HSE predicts that Cs2UO4 (space group I4/mmm) has a calculated energy band gap of 3.84 eV.
r²SCAN+rVV10 gives C28P2OCl6 (space group P3) (no spin) a calculated energy band gap of 0.22 eV.
r²SCAN+rVV10 predicts that TaI3Br (space group C2/m, no. 12) has a calculated energy band gap of 0.57 eV.
r²SCANh predicts that AlSbTe (space group P31m, no. 157) has a calculated energy band gap of 2.33 eV.